Simulation summary

compound & space group & case & method & remark & ΔH_f [eV atom⁻¹] & expt. \\
\hline
CuCo₅O₈ & R3̄m & - & PBE+U & - & -1.29 & - \\
TiSi₂C₂Sn & Imm2 & - & PBEsol & - & 0.21 & - \\
PdCo₅ & P6̄m2 & - & PBE & - & 0.06 & - \\
TiSiO₄ & P6₃mc & - & PBE & doubtful: it includes the strain energy of another functional's geometry & -2.93 & - \\
ordered TiS₁.₅Se₀.₅ & P3m1 & - & PBE & doubtful: it includes the strain energy of another functional's geometry & -1.30 & - \\
FeMn₂Pb₂O₈ & P2₁/m & - & PBE+U & - & -1.46 & - \\
Si₅C₃Ge₂ & R3m & - & PBEsol & - & 0.10 & - \\
rutile CrO₂ & - & TiO2 (rutile) type input geometry & PW91 & doubtful: it includes the strain energy of another functional's geometry & -2.01 & formation enthalpy = -598 kJ/mol (298 K) \\
beta1-NiZn & P4/mmm & - & PET-OMat-S (machine-learned potential) & - & -0.25 & - \\
ZrGe₃O₈ & P2/c & P2/c site ordering, fraction of unlike pairs = 25% & MACE-MPA-0 (machine-learned potential) & - & -2.13 & - \\
Al₂CuSn & P4mm & - & PBEsol & - & 0.05 & - \\
NaYZr₂O₆ & Amm2 & - & WC & doubtful: it includes the strain energy of another functional's geometry & -3.16 & - \\
TiAlO₃ & R3c & - & PBEsol & - & -2.93 & - \\
Ag2SnBr6 & Fm-3m & - & r2SCAN & - & -0.49 & - \\
SrCaSn2O6 & Imm2 & - & PBEsol & doubtful: it includes the strain energy of another functional's geometry & -2.32 & - \\
Rb₃VO₃ & P2₁/c & - & PBE+U & - & -1.84 & - \\
HfZr₂SiO₈ & Pmm2 & - & SevenNet-l3i5 (machine-learned potential) & - & -2.89 & - \\
Sn2GeSeTe2 & P3m1 & - & PBE & doubtful: it includes the strain energy of another functional's geometry & -0.24 & - \\
MgCd₂Hg₃Te₆ & P3m1 & - & SevenNet-l3i5 (machine-learned potential) & - & -0.39 & - \\
LuAlO3 & R32 & - & MACE-MPA-0 (machine-learned potential) & - & -3.37 & - \\
SnS & P6₃/mmc & - & LDA & - & -0.52 & SnS (Pnma): formation enthalpy = -100 kJ/mol, or -0.5182 eV/atom (298 K) \\
Hf₃Co₄Ni₂Si₆ & F222 & - & PBEsol & - & -0.82 & - \\
La₂Au₂MgSn & P3m1 & - & r2SCAN & - & -0.76 & - \\
Cs4InNbBr12 & R-3m & - & SCAN & doubtful: it includes the strain energy of another functional's geometry & -1.63 & - \\
ordered Ta₀.₂₅Nb₀.₇₅N & Pm & - & r2SCAN & doubtful: it includes the strain energy of another functional's geometry & -0.93 & - \\
PbAlAsSe & P4/mmm & - & PBE & - & -0.17 & - \\
Nb₆As₅P & C2 & - & r2SCAN & - & -0.82 & - \\
Ca₂Cr₁₅Ga₂ & R3̄m & - & PBE & - & 0.35 & - \\
InGa₆Sb₇ & R3m & - & PBE & - & -0.14 & - \\
InCuO & Cmme & - & PBEsol & doubtful: it includes the strain energy of another functional's geometry & -0.44 & - \\
ZrSi₄C₅ & R3m & - & PBE & - & -0.12 & - \\
Sr₂InVS₆ & Pmm2 & - & PBEsol & - & -1.18 & - \\